Simulation summary

Within r²SCAN+D3(BJ), PbFCl-type BrCaH (+2% biaxial strain in the (001) plane) is found to have a minimum optical phonon frequency ω_min at the Γ point (imaginary modes negative) of 89.26 cm^-1. Within rev-vdW-DF2, brucite (H₂MgO₂) (+6.75% shear strain between [0001] and [1-100]) (remark: doubtful) is found to have a minimum optical phonon frequency ω_min at the Γ point (imaginary modes negative) of 224.6 cm^-1.